Computed values

| compound | space group | system | functional | remark | surface energy per unit area [J m⁻²] |
|---|---|---|---|---|---|
| MgCd$_4$Se$_2$Te$_3$ | R3m, rhombohedral | (11$\bar{2}$0)-oriented surface, film thickness 4.5 Å | DFT (r2SCAN) | - | 0.26 |
| Ta$_2$NiGe | P2$_1$/m, monoclinic | (010)-oriented surface, film thickness 3.6 Å | PET-OMat-S (machine-learned potential) | - | 2.08 |
| GeSiO$_4$ | Cmmm, orthorhombic | (010)-oriented surface, film thickness 12.3 Å | r2SCAN+D3(BJ)-ATM | - | 1.41 |
| AgZn$_4$ | C2/m, monoclinic | (001)-oriented surface, film thickness 11.0 Å | DFT-PBEsol | - | 1.05 |
| ZrNbGa | P4/nmm, tetragonal | (100)-oriented surface, film thickness 7.6 Å | hybrid DFT (HSE06) | doubtful: it includes the strain energy of another functional's geometry | 2.23 |
| Mg$_3$Bi$_2$ | R$\bar{3}$c, rhombohedral | (0001)-oriented surface, film thickness 14.3 Å | LAK | doubtful: it includes the strain energy of another functional's geometry | 0.33 |
| MgCd$_2$S$_3$ | Cmc2$_1$, orthorhombic | (100)-oriented surface, film thickness 18.4 Å | PET-OMAD-S+D3(BJ) (machine-learned potential) | - | 0.63 |
| CsPo | P63/mmc | (11-20) surface, 12.4 Å film | r2SCAN+rVV10 | doubtful: it includes the strain energy of another functional's geometry | 0.29 |
| NiTe | R3m, rhombohedral | (11$\bar{2}$0)-oriented surface, film thickness 5.2 Å | r2SCAN+rVV10+SOC | doubtful: it includes the strain energy of another functional's geometry | 0.74 |
| Bi$_2$SSe$_2$ | Pnma, orthorhombic | (010)-oriented surface, film thickness 4.1 Å | PET-MAD-S 1.6 (machine-learned potential) | - | 0.21 |
| V4W3 | I4/mmm | (001) surface, 10.6 Å film | optB88-vdW | doubtful: it includes the strain energy of another functional's geometry | 3.97 |
| CsCl-type YAl | - | (110)-oriented surface, film thickness 12.6 Å | DFT-PBEsol | - | 1.26 |
| SrYCuSe$_3$ | P2$_1$/m, monoclinic | (001)-oriented surface, film thickness 8.7 Å | DFT (r2SCAN) | - | 0.42 |
| SrPdSb | P6$_3$/mmc, hexagonal | (11$\bar{2}$0)-oriented surface, film thickness 6.7 Å | PET-OMat-S (machine-learned potential) | - | 0.79 |
| Nb$_2$NiGe$_2$ | C2/m, monoclinic | (001)-oriented surface, film thickness 8.2 Å | hybrid DFT (HSE06) | doubtful: it includes the strain energy of another functional's geometry | 2.07 |
| MgCdS$_2$ | Pna2$_1$, orthorhombic | (010)-oriented surface, film thickness 12.2 Å | WC | doubtful: it includes the strain energy of another functional's geometry | 0.48 |
| Cu$_2$HgGeS$_3$Te | Cm, monoclinic | (010)-oriented surface, film thickness 7.9 Å | PET-MAD-S 1.6 (machine-learned potential) | - | 0.37 |
| ScTiNi | P$\bar{6}$2m, hexagonal | (10$\bar{1}$0)-oriented surface, film thickness 3.6 Å | PBEsol+SOC | - | 2.03 |
| GaAl$_4$PAs$_4$ | Imm2, orthorhombic | (100)-oriented surface, film thickness 8.0 Å | vdW-DF-cx | doubtful: it includes the strain energy of another functional's geometry | 0.92 |
| HfTaSi | P4/nmm, tetragonal | (100)-oriented surface, film thickness 11.3 Å | WC | doubtful: it includes the strain energy of another functional's geometry | 2.65 |
| CaZn$_2$GaAl | I$\bar{4}$m2, tetragonal | (100)-oriented surface, film thickness 6.1 Å | DFT (r2SCAN) | - | 1.09 |
| Y$_2$AgSe | Cmcm, orthorhombic | (001)-oriented surface, film thickness 4.1 Å | MS-PBEl | doubtful: it includes the strain energy of another functional's geometry | 0.97 |
| Hf$_5$N$_4$ | I4/m, tetragonal | (100)-oriented surface, film thickness 10.6 Å | DFT-PBEsol | - | 2.35 |
| Ti$_3$In | Pm$\bar{3}$m, cubic | (111)-oriented surface, film thickness 11.9 Å | DFT (r2SCAN) | - | 1.78 |